Relaxed structures from a DFT study of the etch step (*N)2SiF2 + SF4(g) → (*N)SiF3 + *N(SF3) (SF4 breaking the Si-N back bond; once the site has reacted with 1 HF; the site also has a dative bond to *NH2) on β-Si3N4(0001) with 6.0 NH2 and 6.0 NH per nm²

They can include metastable forms, forms that only their symmetry keeps from distorting, and reference structures, such as a clean host or a free molecule. Many lattices were held, and may come from another functional. Learned potentials proposed many of the starting structures, and made any amorphous part.

A slab (6 F, 44 H, 68 N, 1 S and 45 Si atoms), relaxed in r2SCAN+rVV10 with the first 60 atoms held:
164
Lattice="13.1581 0 0 -6.5791 11.3953 0 0 0 25" pbc="T T F"
H 10.907 0.976 6
H 6.859 1.361 6
H 1.971 1.461 6
H 4.328 4.775 6
H 0.28 5.159 6
H 8.55 5.26 6
H -2.251 8.573 6
H 6.859 8.958 6
H 1.971 9.058 6
H 4.546 1.866 6.36
H -0.657 2.727 6.36
H 9.269 3.005 6.359
H -2.033 5.664 6.36
H 5.922 6.525 6.36
H 2.689 6.803 6.359
H 4.546 9.463 6.36
H -0.657 10.323 6.36
H -3.89 10.602 6.359
N 8.772 0 7.197
Si 10.487 0.212 7.197
Si 7.731 1.379 7.197
Si 1.52 2.207 7.197
N -0.203 2.392 7.197
N 4.609 2.426 7.197
N 8.752 2.779 7.197
N 2.193 3.798 7.197
Si 3.908 4.011 7.197
Si 1.152 5.177 7.197
Si 8.099 6.006 7.197
N -1.97 6.225 7.197
N 6.376 6.191 7.197
N 2.173 6.577 7.197
N -4.386 7.597 7.197
Si -2.672 7.809 7.197
Si 7.731 8.975 7.197
Si 1.52 9.804 7.197
N -0.203 9.989 7.197
N 4.609 10.023 7.197
N -4.406 10.375 7.197
N 4.386 0 8.649
N 10.985 1.02 8.649
N 1.97 1.372 8.649
N 6.783 1.406 8.649
Si 5.059 1.591 8.649
Si -1.152 2.42 8.649
Si 9.251 3.586 8.649
N -2.193 3.799 8.649
N 4.406 4.818 8.649
N 0.203 5.205 8.649
N 8.549 5.171 8.649
Si -1.52 5.389 8.649
Si 5.427 6.218 8.649
Si 2.672 7.384 8.649
N 4.386 7.597 8.649
N -2.173 8.617 8.649
N 1.97 8.969 8.649
N 6.782 9.003 8.649
Si 5.059 9.188 8.649
Si -1.152 10.017 8.649
Si -3.908 11.183 8.649
Si 10.505 0.196 10.103
Si 7.749 1.374 10.094
Si 1.508 2.189 10.138
N -0.221 2.406 10.094
N 4.628 2.425 10.092
N 8.758 2.786 10.091
N 2.189 3.781 10.128
Si 3.903 4.001 10.093
Si 1.156 5.171 10.099
Si 8.076 6.012 10.098
N -1.952 6.228 10.085
N 6.35 6.181 10.098
N 2.173 6.581 10.095
N 8.772 7.595 10.115
Si -2.668 7.809 10.103
Si 7.743 8.985 10.098
Si 1.507 9.801 10.103
N -0.217 9.99 10.096
N 4.63 10.012 10.098
N -4.385 10.383 10.102
N 2.211 11.387 10.125
N 6.825 1.383 11.545
Si 5.116 1.614 11.549
Si -1.219 2.458 11.491
Si 9.213 3.618 11.544
N 4.339 4.831 11.542
Si -1.507 5.411 11.542
Si 2.67 7.391 11.548
N 6.802 8.989 11.547
Si 5.092 9.174 11.549
N 4.4 0.035 11.645
N 11.015 1.006 11.57
N 1.897 1.346 11.609
N 10.927 3.833 11.608
N 0.21 5.163 11.551
N 8.506 5.182 11.552
Si 5.397 6.197 11.557
N 4.385 7.6 11.645
N -2.183 8.617 11.552
N 1.959 8.968 11.557
Si -1.172 10.018 11.557
Si -3.899 11.196 11.57
N 4.752 2.569 12.913
N 8.737 2.73 12.924
N 6.396 6.196 12.948
N -2.011 6.274 12.918
N 2.164 6.492 12.915
N -0.158 10.008 12.937
N 4.593 10.046 12.932
N -4.379 10.296 12.935
Si 10.481 0.201 13.024
Si 7.73 1.355 13.023
N -0.256 2.587 12.968
Si 3.843 4 12.99
Si 1.153 5.124 13.018
Si 8.098 6.009 13.019
Si -2.698 7.84 13.034
Si 7.729 8.961 13.018
Si 1.533 9.804 13.011
N 8.757 7.59 13.146
Si 1.549 2.015 13.204
N 2.138 3.705 13.198
N 2.206 11.387 13.152
H -0.396 3.519 13.397
H -0.813 2.018 13.63
H -2.378 5.645 13.631
H 6.067 6.883 13.627
H -0.503 10.672 13.631
H 4.512 1.944 13.675
H 9.331 2.943 13.716
H 4.281 9.406 13.658
H 2.501 6.913 13.772
H -4.196 10.79 13.801
F 2.842 1.459 14.125
F 0.725 0.901 14.191
N 0.134 5.093 14.402
N 8.649 5.184 14.437
N 6.745 8.898 14.437
N 2.044 8.962 14.446
N 11.027 0.996 14.461
N 6.799 1.254 14.459
N 4.357 4.771 14.488
H 5.366 4.899 14.527
H -0.524 5.847 14.541
N -2.185 8.506 14.529
H -1.221 8.813 14.546
H 6.189 9.717 14.636
H 8.164 4.342 14.716
H 3.928 5.663 14.71
H 6.188 1.984 14.793
H 1.419 8.248 14.802
H 11.875 0.671 14.907
H -2.762 9.231 14.933
H 10.346 1.295 15.143
H 7.229 0.769 15.234
H 8.782 5.794 15.234
H 2.29 9.583 15.207
H 0.604 4.828 15.261
H 7.262 8.617 15.262
F 4.986 2.588 16.375
S 3.578 3.57 16.376
F 2.288 4.724 16.508
F 4.471 4.664 17.083
F 3.139 2.934 17.781
